First-principles data

formula; system; method; remark; F 1s core-level shift with respect to F_O in the +1 charge state [eV]
m-hafnium oxide; O-site F next to Hf-site La (FO–LaHf), charge -2, on the O site with 3 Hf at 2.04 to 2.14 Å, atom: F with 3 Hf at 2.07 to 2.74 Å, 2 O at 2.29 to 2.44 Å and 1 La at 2.42 Å, part of the defect; PBEsol ΔSCF on r2SCAN geometries; such values missed their lab check, which had only other elements; -1.52